First-principles data

the orthorhombic BeGeN$_2$ (010) surface in Pna2$_1$ (BeGeN$_2$-terminated, with BeGeN$_2$ beneath, from the bulk band edges) was studied in DFT-r2SCAN, where its electron affinity equals 2.3 eV. the monoclinic Ag$_2$VO$_8$P$_2$ (100) surface in P2$_1$/c (terminated by O (out of AgO), with Ag (out of AgO) and OP beneath, from the bulk band edges) was studied in r²SCAN+U, where its VBM depth below vacuum equals 6.8 eV.